Calculated properties

r²SCAN with HSE06 band edges run on Ti2AlN/AlGaN2(10-10) Schottky contact (remark: this method failed its lab check) finished: n-type Schottky barrier height = 1.58 eV, p-type Schottky barrier height = 2.60 eV